DFT results

## scheelite-type silver pertechnetate (I4$_1$/a, #88), (123) facet
r²SCAN results
specific surface energy: 0.27 J/m²

## Ba$_3$(PSe$_4$)(PO$_4$) (P$\bar{1}$, #2), (001) facet
r²SCAN results
specific surface energy: 0.21 J/m²

## Ta2O3(TeO3)2 (P21/c), (110) surface
r²SCAN results
specific surface energy: 0.79 J/m²

## Cd4ZnS5 (R3m), (11-20) surface
r2SCAN+rVV10 results
specific surface energy: 0.54 J/m²

## ZnNi2O4 (I41/a), (211) surface
r²SCAN results
specific surface energy: 1.41 J/m²

## AlB2-type magnesium diboride, (10$\bar{1}$2) facet
r²SCAN results
specific surface energy: 2.09 J/m²

## Ge3Te4 (R-3m), (01-18) surface
r2SCAN+rVV10 results
specific surface energy: 0.35 J/m²

## C$_7$H$_2$N$_2$S$_2$F$_3$ (P$\bar{1}$, #2), (110) facet
r2SCAN+rVV10 results
specific surface energy: 0.13 J/m²

## cadmoselite (cadmium selenide), (21$\bar{3}$0) facet
r2SCAN+rVV10 results
specific surface energy: 0.44 J/m²

## SrPd2Ge2 (I4/mmm), (001) surface
r²SCAN results
specific surface energy: 0.97 J/m²

## double perovskite Ca$_2$NiWO$_6$, (10$\bar{1}$) facet
r2SCAN+U results
specific surface energy: 1.23 J/m²

## intermetallic Co$_2$GaAl (P4/mmm, #123), (001) facet
r²SCAN results
specific surface energy: 2.51 J/m²

## tantalum vanadium boride (Ta$_2$V$_3$B$_6$) (Cmmm, #65), (101) facet
r²SCAN results
specific surface energy: 3.17 J/m²

## BaGa4Se7 (Pc), (10-1) surface
r²SCAN results
specific surface energy: 0.35 J/m²

## thorium aluminum silicide (ThAlSi$_2$) (P$\bar{3}$m1, #164), (0001) facet
r²SCAN results
specific surface energy: 0.82 J/m²

## Ba2H3I (P-3m1), (0001) surface
r2SCAN+rVV10 results
specific surface energy: 0.51 J/m²

## titanium vanadium gallium nitride (Ti$_3$VGa$_2$N$_2$) (P3m1, #156), (01$\bar{1}$1) facet
r²SCAN results
specific surface energy: 1.93 J/m²

## magnesium molybdenum sulfide (MgMo$_3$S$_4$) (P1, #1), (101) facet
r²SCAN results
remark: may be polar
specific surface energy: 0.77 J/m²

## Ti$_6$ON$_5$ (C2/m, #12), (131) facet
r²SCAN results
specific surface energy: 1.46 J/m²

## LiPt7 (Fm-3m), (111) surface
r²SCAN results
specific surface energy: 1.68 J/m²

## hillite (Ca$_2$Zn(PO$_4$)$_2$·2H$_2$O), (110) facet
r2SCAN+rVV10 results
specific surface energy: 0.71 J/m²

## Ti$_4$GeSi$_7$ (I2$_1$2$_1$2$_1$, #24), (010) facet
r²SCAN results
specific surface energy: 1.94 J/m²

## SiI2Br (Pnma), (211) surface
r2SCAN+rVV10 results
specific surface energy: 0.12 J/m²

## Sr3Ga2O6 (I4/mmm), (101) surface
r2SCAN+rVV10 results
specific surface energy: 1.10 J/m²

## intermetallic Co$_2$MnSn (F$\bar{4}$3m, #216), (210) facet
r²SCAN results
specific surface energy: 1.12 J/m²

## beryllium aluminum sulfide (BeAl$_2$S$_4$) (I$\bar{4}$2m, #121), (110) facet
r²SCAN results
remark: may be polar
specific surface energy: 1.20 J/m²

## Cu$_4$Te$_3$S (Pmn2$_1$, #31), (010) facet
r2SCAN+rVV10 results
specific surface energy: 0.47 J/m²

## intermetallic GdCoGa$_5$ (P4/mmm, #123), (112) facet
r²SCAN results
specific surface energy: 1.23 J/m²

## BaAg$_2$SiS$_4$ (I222, #23), (100) facet
r²SCAN results
remark: perhaps lowered by a distortion
specific surface energy: 0.40 J/m²

## BaCa2MgSi2O8 (P-3), (01-12) surface
r²SCAN results
specific surface energy: 1.14 J/m²

## LiWRu2 (Fm-3m), (110) surface
r²SCAN results
specific surface energy: 2.56 J/m²

## iron trigallide (P4$_2$/mnm, #136), (212) facet, non-spin-polarized
r²SCAN results
remark: may be polar
specific surface energy: 1.52 J/m²